Crystal & System & Theory & Remark & (+1/0) charge transition level above the VBM of amorphous InGa$_3$Zn$_2$O$_8$ [eV] \\
\hline
Ga vacancy (V_Ga) near the interface of an a-HfO$_2$ film on a-InGa$_3$Zn$_2$O$_8$ & 3.0 Å into the amorphous InGa3Zn2O8 from interface 1 & DFT (r2SCAN) & one site in one model; one charge is only metastable; the glass itself may hold the carrier; the defect moves or rebonds away from this site; includes a wider rearrangement of the stack; the same calculation in HSE06 missed its lab check & -0.26 \\